hydroxylated m-HfO$_2$($\bar{1}$11) (2.3 terminal OH nm⁻², 2.3 bridging OH nm⁻²), reaction O-H* + O-SiH2(NEt2)* → (O)2SiH2* + HNEt2 (later ligand exchange; following O-H* + SiH2(NEt2)2 → O-SiH2(NEt2)* + HNEt2; the grafted Si is bonded to one O of the surface), periodic cell with a 1.31 nm² cross section by rev-vdW-DF2//r2SCAN+rVV10 (remark: not checked against measurements; other bonds change too) -> reaction energy to the separated products 1.15 eV, energy of reaction to the adsorbed products, without desorption 0.45 eV, desorption energy of the gaseous byproduct 0.70 eV
hexagonal tantalum mononitride in P$\bar{6}$m2, no. 187, manganese in an interstitial position by PBEsol on r2SCAN geometries (remark: not checked against measurements) -> heat of solution of Mn from bulk manganese 7.56 eV
a-SiO$_2$ terminated by OH at an areal density of 4.1 nm⁻², band of the O-H stretch of hydrogen-bonded OH bonded to Si (the higher in wavenumber of 2 such; one mode per cell) at the reacting site before the step (O)2Hf(NEtMe)2* + H2O → (O)2Hf(NEtMe)(OH)* + HNEtMe (earlier: Hf(NEtMe)4 binds at O-H and loses NEtMe as HNEtMe, then the grafted group loses NEtMe as HNEtMe to another O-H), lateral cell size 1.5 nm² by r2SCAN+rVV10 (remark: such values missed their lab check in r2SCAN+rVV10; one small patch, and a learned potential made the glass; rough for a hydrogen-bonded group) -> anharmonic frequency (Morse estimate) 3370 cm⁻¹
a single Pb adatom on Pd(111) by r2SCAN+rVV10 (remark: this method missed its lab check on metal adatoms; the slab's magnetism may be an artefact) -> E$_b$ of the adatom relative to the free atom (negative = bound) -4.758 eV
hafnium zirconate in Pc, no. 7, carbon-carbon pair (C$_{O}$–C$_{O}$), polar orthorhombic phase, Hf and Zr in alternate (001) planes, charge -1, spin 1/2, on the O site with 2 Hf and 2 Zr at a mean 2.19 Å and the O site with 2 Hf and 2 Zr at a mean 2.19 Å, about C1 symmetry, nucleus: O with 2 Hf at 2.06 to 2.13 Å and 1 Zr at 2.16 Å, 4.56 Å from the atom with the most spin by hybrid DFT (HSE06) (remark: this charge is never the stable one) -> isotropic ¹⁷O hyperfine constant A$_{iso}$ -6.53 MHz, A$_{dip}$(¹⁷O) (A∥ = A$_{iso}$ + 2A_dip) -1.20 MHz, quadrupolar coupling constant χ of oxygen-17 1.81 MHz, η$_Q$ 0.39, net spin within the atom's Voronoi cell 0.008 electrons, s contribution to the site's PAW-sphere spin magnetisation 0.001 electrons
missing O atom near the interface of amorphous ZrO$_2$ with amorphous SiO$_2$, d$_{int}$ = 0.3 Å (in a-ZrO$_2$, from interface #1) by DFT (r2SCAN) (remark: one site in one model; a lower structure may be missing; the same calculation in HSE06 missed its lab check) -> (+2/0) charge transition level above the VBM of amorphous ZrO$_2$ 2.54 eV
B+La co-substituted AlN in the zinc blende structure (cation site fractions: B 12.5%, La 12.5%), zero pressure, one Al$_{36}$B$_6$La$_6$N$_{48}$ SQS by DFT (LDA) (remark: not checked against measurements) -> E − E$_{wz}$ 29.2 meV per formula unit
bixbyite In2O3 in Ia-3, Os on In's site, charge +2, spin 3/2, on the In site with 6 O at a mean 2.18 Å, about S6 symmetry, nucleus: O with 4 In at 2.10 to 2.26 Å, 4.05 Å from the atom with the most spin, mean of 6 alike by hybrid DFT (HSE06) -> ¹⁷O principal hyperfine coupling constant (smallest in magnitude) -1.45 MHz, intermediate-magnitude principal value of the ¹⁷O hyperfine tensor -2.44 MHz, largest-magnitude principal value of the ¹⁷O hyperfine tensor -3.64 MHz, core-polarization contribution to the ¹⁷O isotropic hyperfine coupling constant 0.81 MHz
pristine Ru(0001) slab, band of the C-O stretch of CO bonded to W (mixed with the C-O stretch of CO bonded to Ru; the lower in wavenumber of 2 such; one mode per cell) at the reacting site after the step W(CO)5* → W(CO)4* + CO* (earlier: W(CO)6 dissociates at its bond to CO), lateral cell size 1.0 nm² by DFT (PBEsol) (remark: such values missed their lab check in r2SCAN+rVV10; the product may have lower forms) -> harmonic vibrational frequency 2015 cm⁻¹
single adatom of Sn at a step of type A (square microfacet) on Os(0001) by transition-state theory on RPBE with r2SCAN+rVV10's prefactor (remark: the same calculation in r2SCAN+rVV10 missed its lab check on barriers) -> terrace diffusion hop rate per path at 25 °C 3.5e+10 s⁻¹
amorphous In-Ga-Zn-O (In:Ga:Zn = 2:1:2), 28 In atoms, melt-quench model no. 7, without defects by DFT (r2SCAN) (remark: not checked against measurements; a learned potential made the glass) -> std dev of initial-state ΔBE(In 1s) over atomic sites 0.27 eV, minimum initial-state In 1s binding energy shift relative to the mean -0.55 eV, highest In 1s binding energy shift from the atoms' average in the initial-state approximation 0.45 eV
an extra Ti atom in organosilicate glass (SiCOH) with one methyl group to each Si, charge +1, mean over cells' lowest sites by DFT (r2SCAN) (remark: this method missed its lab check; the glass is a bond-switching model) -> distance between Ti and the closest atom 1.72 Å
an O dangling bond (backed by one Si) with added H near the interface of amorphous SiO2 on monolayer MoS2, 0.5 Å into the amorphous SiO2 from interface 1 by HISS (remark: one site in one model; a lower structure may be missing; the same calculation in HSE06 missed its lab check) -> E$_b$ relative to an isolated H atom (positive if bound), E$_F$ at the conduction-band minimum of monolayer MoS$_2$ 3.97 eV
amorphous In-Zn oxide (In:Zn = 2:1), Zn atom (bonded to 4 O; 3.72 Å from the defect) at interstitial H (charge -1; as a hydroxyl; nearest metals Zn at 2.4 Å, In at 2.8 Å, In at 2.9 Å, In at 3.0 Å and In at 3.1 Å) by DFT (r2SCAN) (remark: not checked against measurements; a learned potential made the glass; metals trap two of the electrons, and in HSE06 such forms are almost never as stable as charge +1; without the cell's charged background, about 0.2 eV higher per unit of positive charge; with the core hole its sign may differ) -> Zn 1s BE shift (initial state only) vs. mean Zn BE of the defect-free film -0.28 eV, initial-state chemical shift of the Zn 1s XPS binding energy from the same atom's defect-free value 0.18 eV
NO adsorbed on Al/Cu-terminated θ-CuAl$_2$ (101) slab by rev-vdW-DF2 -> shortest N–Al bond length between adsorbate and surface 1.93 Å, shortest O–Al bond length between adsorbate and surface 1.84 Å, shortest O–Cu bond length between adsorbate and surface 2.20 Å, N–O bond length in the adsorbate 1.52 Å
the reaction CO* → C* + O* on Rh(100) by rev-vdW-DF2 -> C-O bond length in the transition state (breaking bond) 1.87 Å, imaginary frequency of the transition state (magnitude, rigid slab) 427 cm⁻¹, Bader charge on the adsorbate in the transition state (net) -1.01 e, zero-point vibrational energy correction to the forward reaction barrier -0.06 eV
substitutional bismuth at the Σ7 (321)[$\bar{1}$11] symmetric tilt grain boundary of fcc Au, 44-site bicrystal, 5.1 Å wide at its narrowest, GBs every 12 Å, one Bi atom per 0.32 nm² of GB, strained along the GB normal at 0 K with lateral lattice constants fixed, ε = 0 at the pristine bicrystal length, positive = tensile by DFT (PBEsol) (remark: not fully relaxed) -> σ$_{nn}$(ε = 15%) 6.6 GPa, σ$_{nn}$(ε = 18%) 6.3 GPa, σ$_{nn}$(ε = 21%) 6.2 GPa
non-crystalline HfO$_2$ confined between the (001) faces of two Ti$_3$AlC electrodes, O atom (bonded to 1 Ti at 1.98 Å and 2 Hf at 2.02 to 2.06 Å; 4.1 Å from the defect's centre; 2.0 Å into the amorphous HfO2 from the electrode's outer plane) at O on C's site (2.0 Å into the electrode from the electrode's outer plane) in a stack by r2SCAN ΔSCF (remark: atoms' shifts narrowly missed their lab check; one small model of the interface; the stack's own moments are left out; the shift's zero is unsure by a few tenths of an eV) -> O 1s XPS chemical shift from the mean binding energy 3–5.5 Å from the metal electrode in defect-free amorphous HfO$_2$ -0.48 eV
gaseous BHCl2, name: dichloroborane by G0W0@ωB97X-D3(BJ)//ωB97X-D3(BJ) (remark: not checked against measurements) -> ionization energy of occupied level 7, counted from the highest, degenerate levels grouped 25.8 eV, ionization energy of occupied level 8, counted from the highest, degenerate levels grouped 26.7 eV
cubic S3 Se1 Zn4 in P$\bar{4}$3m, no. 215, substitutional rhenium on the zinc site, ordered alloy, μ(Re) = 0 eV, μ(Zn) = 0 eV, with μ = 0 for each pure element by r2SCAN with HSE06 band edges (remark: the defect may not keep this charge in a larger cell; not checked against measurements) -> E$_{form}$ at the VBM (q = -2) 10.82 eV, E$_{form}$ at the VBM (q = -3) 14.52 eV
fluorinated wurtzite ZnO(10-10), with 11.9 F per nm², ligand transfer F* + CH3COCl → Cl* + CH3COF, which hands Cl to a top Zn atom (originally bonded to 4 F and 1 O), 1.34 nm² cell by RPBE//r2SCAN+rVV10 (remark: not checked against measurements; other bonds change too; the surface is metastable, as it has a lower form) -> reactant adsorption energy before reaction (negative means binding) -0.17 eV
reaction SiH3N(CH3)2* → N(CH3)2* + SiH3* on Si-terminated PtSi(011) (axes b < a < c) precovered with 3.8 CH2CHCH2 per nm², simulation cell of 1.58 nm² in the surface plane by harmonic transition-state theory on rev-vdW-DF2 (remark: this method missed its lab check on clean surfaces' barriers; any barrier to entering the layer is left out; may be too fast, as any rise to the separated fragments isn't counted) -> log₁₀ of the reaction probability per gas-surface collision at 300 °C, without blocking by the layer -6.2
a-InZnO (In:Zn = 1:5), O atom (bonded to 2 In and 2 Zn at 2.00 to 2.23 Å), melt-quench model no. 5, without defects by DFT (r2SCAN) (remark: such values missed their lab check; a learned potential made the glass) -> C_Q (e²qQ/h) of ¹⁷O -2.67 MHz, asymmetry parameter η of the electric field gradient tensor 0.69
hexagonal titanium in P6$_3$/mmc, no. 194, unsupported (0001) film with a thickness of 0.23 nm, made, 1 atom thick, at 300 K, current in the [11$\bar{2}$0] direction by PBEsol on rescaled r2SCAN geometries (remark: not checked against measurements) -> ballistic Landauer conductance per width 5.59 G₀/nm, ballistic conductance normalised to cross-sectional area 1.89 ×10¹⁵ S/m², per-area ballistic conductance ratio (G/A)/(G/A)_bulk 2.89, electrical conductivity normalized to the bulk value for the same constant relaxation time 4.07, G↑/(G↑ + G↓) in the ballistic limit (↑ = majority spin) 75 %